formula	space group	system	theory	remark	result	experimental value
CrTiS4	C2/m	-	r2SCAN with spin–orbit coupling	-	orbital magnetic moment of chromium with spins along [0.72 0 1] -0.024 μB; Cr orbital magnetic moment (spin quantization axis along b) -0.018 μB	-
Ba3W2O9	R-3c	Pm on Ba's site, in the growth that favours it most	r2SCAN with HSE06 band edges	-	formation energy (charge +1, Fermi level at VBM) -1.92 eV; formation energy (charge 0, Fermi level at VBM) 1.94 eV; formation energy (charge -1, Fermi level at VBM) 6.30 eV	-
monoclinic Fe2Pt4Cu3	C2/m, No. 12	-	r2SCAN with spin–orbit coupling	-	Fe orbital magnetic moment (spin quantization axis along b) 0.058 μB; orbital magnetic moment of iron with spins along [0.45 0 1] 0.054 μB	-
D024 HfPd3	-	conduction-band electrons	HSE06 with spin–orbit coupling	-	thermopower at 600 K for a doping level of 1e+21 cm⁻³ 5 μV K⁻¹	-
monoclinic MnCr2S4 (manganese thiochromite)	C2/m, No. 12	-	DFT-r2SCAN	-	Weiss temperature -238 K	Curie-Weiss temperature -325 K (monoclinic NiAs-defect high-pressure form, Curie-Weiss fit above 150 K)
rhombohedral Sc3Co8Cu	R3m, No. 160	-	r2SCAN with spin–orbit coupling	-	magnetic anisotropy energy density 0.99 MJ/m³; MCA energy 0.12 meV per magnetic atom; μ₀H_a 3.2 T; magnetic hardness parameter 1.43; theoretical limit of the magnetic energy product (BH)_max 121 kJ/m³	-
triclinic La8RuAg2C	P-1, No. 2	-	DFT-r2SCAN	-	electric field gradient V_zz at C 0.36 ×10²¹ V/m²; EFG asymmetry parameter η at the C site 0.03	-
AlSb	F-43m	-	MS2	-	ΔE_f -0.2 eV per atom	formation enthalpy -50.4 kJ/mol, or -0.261 eV/atom (298 K)
monoclinic HgPtBr5	C2/c, No. 15	-	r2SCAN+rVV10	-	electric field gradient V_zz at Hg 22.0 ×10²¹ V/m²; EFG asymmetry parameter η at the Hg site 0.54; magnitude of C_Q(Hg) 206 MHz; highest-frequency Hg NQR line 108 MHz	-
MgCd3O4	P-43m	Cd on Mg's site, in the growth that favours it most	r2SCAN with HSE06 band edges	-	formation energy (charge 0, Fermi level at VBM) -0.08 eV	-
baddeleyite (zirconia)	-	Ge incorporated on the Zr sublattice paired with Si incorporated on the Zr sublattice (GeZr–SiZr)	PBE0	some electrons of Ge_Zr–Si_Zr(-4) may be the host's own; a level of Ge_Zr–Si_Zr may be missing	(4−/2−) charge transition level above the VBM 5.67 eV	-
cubic Ba4CaNb3O12	Im-3m, No. 229	-	DFT-r2SCAN	-	B/G 1.85	-